- Nd3Os4Ge13 [Pm-3n, #223], 189Os nuclear gamma resonance (NGR) spectrum: r²SCAN Os IS (vs. 189Ir source) 0.39 mm/s
- C18H12N6 [P-1]: r²SCAN with spin–orbit coupling spin-splitting energy ΔE (VB) 0.00 meV, valence-band spin-splitting strength α_v 0.00 eV Å, energy separation of the spin-split conduction bands 0.00 meV, CB spin-splitting coefficient α 0.00 eV Å
- K3Tl3OsO8 [C2/m]: r²SCAN shifted to the HSE06 gap lowest photon energy with direct absorption coefficient α_dir ≥ 10 μm⁻¹ 1.41 eV, η_max of an ideal 0.5 μm thick solar cell (direct transitions only) 30.7 %
- BaAg2F8 [I-4]: r²SCAN shifted to the HSE06 gap lowest photon energy with direct absorption coefficient α_dir ≥ 1 μm⁻¹ 3.99 eV, calculated absorption onset energy minus bandgap 0.04 eV, lowest photon energy with direct absorption coefficient α_dir ≥ 10 μm⁻¹ 4.17 eV, direct contribution to the absorption coefficient at 589 nm 0.00 per μm, η_max of an ideal 0.5 μm thick solar cell (direct transitions only) 0.0 %
- K5US5 [C2/m, #12]: r²SCAN+rVV10 effective mass of electrons 7.40 mₑ
- Zr3RhPd2 [Cmmm, #65]: r²SCAN plasma energy ħω_p 4.98 eV, RMS Fermi velocity 4.20 ×10⁵ m/s, electrical resistivity times electron MFP 8.90 ×10⁻¹⁶ Ω m², plasma frequency along the direction where it is lowest 3.86 eV, maximum Drude plasma frequency 5.60 eV, best-axis ρλ 7.20 ×10⁻¹⁶ Ω m²
- Hf3Fe4Ge2Si2 [Immm, #71]: r²SCAN ρλ figure of merit along the worst transport axis 38.2 ×10⁻¹⁶ Ω m²
- HfZrAu2Ga2 [P-6m2]: r²SCAN compression modulus 142 GPa
- CaY4Al5 [P4/mmm, #123]: r²SCAN average Bader charge of Ca 1.25 e, average Bader charge of Y 1.35 e, average Bader charge of Al -1.33 e
- ScCuAs2 [I4/mmm, #139]: r²SCAN DOS at E_F 0.19 per eV per atom
- Cu10Si3 [P63/m, #176]: r²SCAN ε′(633 nm) -5.4, imaginary part of the relative permittivity at 633 nm 27
- CaZn2(O2)(PO4)2 [C2/c]: r²SCAN net magnetic moment μ 0.00 Bohr magnetons per atom
- Sr3Rh3Ga8 [Immm]: r²SCAN R at λ = 450 nm 48 %, R at λ = 550 nm 54 %, R at λ = 633 nm 54 %, R at λ = 650 nm 55 %
- Cs2GaNpBr6 [C2/m, #12]: r²SCAN+U Np 5f orbital occupancy per atom 4.2, occupied Np 5f band center relative to the valence band maximum -0.55 eV, Br 4p orbital occupancy per atom 5.5, occupied Br 4p band center relative to the valence band maximum -2.65 eV
- Li6Eu2P5 [I4/mmm, #139], 151Eu nuclear gamma resonance (NGR) spectrum: r²SCAN Eu IS vs. EuF3 -9.7 mm/s, electric quadrupole interaction parameter eQV_zz for europium 8.45 mm/s, V_zz at the Eu nucleus 6.72 ×10²¹ V/m², η_Q(Eu) 0.00
- Y3AuZn2 [P4/mmm, #123]: r²SCAN shear modulus μ 37.7 GPa, elastic modulus 96.4 GPa, Poisson's ratio ν 0.28, density 7.23 g/cm³, inverse volume compressibility 72.8 GPa, universal anisotropy factor A_U 0.29
- Ca3GaBi3 [Pnma]: r²SCAN+rVV10 V_zz at the Ga nucleus -0.94 ×10²¹ V/m², η_Q(Ga) 0.66, abs(C_Q) for Ga 3.89 MHz, highest-frequency Ga NQR line 2.08 MHz
- SrPd2 [P63/mmc, #194]: r²SCAN lightness in the CIE L*a*b* color space 77, CIELAB a* 0.00, CIELAB b* 2, chroma (C*_ab) 2
- P2Se [Pm]: r²SCAN+rVV10 electron DOS effective mass 1.1 mₑ, effective density of states in the conduction band at 300 K 2.8e+19 cm⁻³, splitting between the lowest and second-lowest conduction bands 0.94 eV, hole eff. mass 0.91 mₑ, m_h* (DOS) 2.0 mₑ, VB effective density of states at 300 K 7.1e+19 cm⁻³
- ScPtCu [Cmcm]: r²SCAN imaginary part of the dielectric constant due to interband transitions at 0.5 eV 24, imaginary part of the dielectric constant due to interband transitions at 0.75 eV 15, imaginary part of the dielectric constant due to interband transitions at 1 eV 16, imaginary part of the dielectric constant due to interband transitions at 1.25 eV 20, imaginary part of the dielectric constant due to interband transitions at 1.5 eV 19, imaginary part of the dielectric constant due to interband transitions at 2 eV 16
- Ba2CdS2I2 [I4/mmm, #139]: r²SCAN+rVV10 shifted to the HSE06 gap ordinary-ray index of refraction at a wavelength of 589 nm 2.33, index of refraction for c-polarized light (589 nm) 2.26
- IrPt2B2 [C2/m, #12]: r²SCAN ⟨V_Bader⟩(Ir) 15.2 Å3, ⟨V_Bader⟩(Pt) 17.1 Å3, ⟨V_Bader⟩(B) 5.8 Å3
- MgCoSnO4 [Imma]: r²SCAN+U abs(C_Q) for Co 107 MHz, highest-frequency Co NQR line 21.5 MHz, V_zz at the Sn nucleus -9.07 ×10²¹ V/m², η_Q(Sn) 0.70
- Al2Se3 [Pnma]: r²SCAN shifted to the HSE06 gap refractive index along the a axis at 589 nm 2.55, refractive index along the b axis at 589 nm 2.56, index of refraction for c-polarized light (589 nm) 2.55